SiGe (space group F-43m) doped with V to 1.5×10²¹ cm⁻³ (6.25% substitution of Si), chemically ordered alloy, ordered neutral dopants, lattice constants fixed at pristine r2SCAN values, dopant site symmetry -43m by r2SCAN (remark: not checked against measurements) => avg. NN bond length at the V atom 2.471 Å, V displacement from the substitutional site 0.00 Å, magnetic moment per impurity atom 2.45 μ_B, mean radius R_1 of the replaced atom's first coordination shell in the dopant-free host 2.402 Å